DFT results

compound & space group & case & functional & lattice thermal conductivity within one 100 nm grain (a) [W/(m K)] & lattice thermal conductivity within one 100 nm grain (b) [W/(m K)] & lattice thermal conductivity within one 100 nm grain (c) [W/(m K)] \\
\hline
V2OF5 & P1 & at 600 K & r²SCAN+U & 2.8 & 2.8 & 3.3 \\